Computed values

MnP-type VAs, (100) surface, 11.7 Å slab
functional: MACE-MPA-0 (machine-learned potential)
surface energy: 1.99 J/m2

PtPdTe4 (C2/m), (010) surface, 6.1 Å slab
functional: PET-MAD-S 1.6 (machine-learned potential)
surface energy: 0.62 J/m2

InAlO3 (R3c), (11-20) surface, 5.2 Å slab
functional: GGA-PBE
surface energy: 1.11 J/m2

TiCrC2 (R-3m), (11-20) surface, 7.3 Å slab
functional: LDA
remark: doubtful: it includes the strain energy of another functional's geometry
surface energy: 3.37 J/m2

CuZnS2 (Pmc21), (010) surface, 6.5 Å film
functional: GGA-PBE
surface energy: 0.41 J/m2

rock-salt TiC, (001) surface, 12.9 Å slab
functional: vdW-DF-C09
remark: doubtful: it includes the strain energy of another functional's geometry
surface energy: 2.23 J/m2
experiment: TiC (Fm-3m): mean surface energy = 1.19 J/m² (polycrystal)

Heusler TiCo2Sn (Fm-3m), (110) surface, 4.2 Å film
functional: CHGNet 0.3.0 (machine-learned potential)
surface energy: 0.68 J/m2

Li3LaCSe (P3m1), (11-20) surface, 10.1 Å film
functional: GGA-PBEsol
remark: doubtful: it includes the strain energy of another functional's geometry
surface energy: 0.73 J/m2

In2AlP2Sb (Imm2), (010) surface, 8.6 Å slab
functional: CHGNet 0.3.0 (machine-learned potential)
surface energy: 0.22 J/m2

gamma-LiAlO2, (001) surface, 14.1 Å slab
functional: rigid-ion Morse (force field)
surface energy: 2.00 J/m2

RuNiSi4 (P4/mmm), (101) surface, 15.9 Å slab
functional: GGA-PBEsol
remark: doubtful: the cells may differ in a second way, such as a distortion that only some of them made, so their differences needn't come from the stated change
surface energy: 1.28 J/m2

HfZrPdPtSi2 (Pmc21), (010) surface, 15.1 Å slab
functional: GGA-PBEsol
surface energy: 2.52 J/m2

MoTiC2 (P-6m2), (11-20) surface, 7.1 Å film
functional: SevenNet-0 (machine-learned potential)
surface energy: 1.71 J/m2

Al4P2AsSb (R3m), (11-20) surface, 6.0 Å film
functional: r2SCAN+rVV10
surface energy: 0.95 J/m2

TaN (P-62m), (10-10) surface, 15.0 Å slab
functional: GGA-PBE
remark: doubtful: it includes the strain energy of another functional's geometry
surface energy: 3.45 J/m2

VAl (P4/mmm), (110) surface, 15.1 Å slab
functional: GGA-PBE
surface energy: 1.80 J/m2

Mn3Ir (P63/mmc), (10-10) surface, 4.4 Å slab
functional: LDA
remark: doubtful: it includes the strain energy of another functional's geometry
surface energy: 3.39 J/m2

LaRhGe3 (I4mm), (100) surface, 4.4 Å slab
functional: MS2
remark: doubtful: it includes the strain energy of another functional's geometry
surface energy: 1.22 J/m2

Cd5Se4Te (I-4m2), (100) surface, 8.9 Å slab
functional: MACE-MPA-0 (machine-learned potential)
surface energy: 0.23 J/m2

NaLaO2 (I41/amd), (110) surface, 6.8 Å slab
functional: PBE+D3
remark: doubtful: it includes the strain energy of another functional's geometry
surface energy: 1.46 J/m2

WSnS2Te2 (Imm2), (110) surface, 16.1 Å film
functional: revPBE
remark: doubtful: it includes the strain energy of another functional's geometry
surface energy: 0.11 J/m2

NiCu2 (Immm), (100) surface, 3.7 Å slab
functional: PET-OMat-S (machine-learned potential)
surface energy: 1.98 J/m2

rutile-type SiO2, (100) surface, 19.0 Å slab
functional: r²SCAN
remark: doubtful: it includes the strain energy of another functional's geometry
surface energy: 1.38 J/m2
experiment: SiO2 (phase not stated): mean surface energy = 0.2577 J/m² (powder, filler surface in air, sum of dispersion and polar components, gravimetric wetting measurement)

TiO2 (P3121), (10-11) surface, 3.9 Å slab
functional: LDA
remark: doubtful: it includes the strain energy of another functional's geometry
surface energy: 0.67 J/m2
experiment: TiO2 (rutile, P42/mnm): mean surface energy = 2.2 J/m² (anhydrous surface)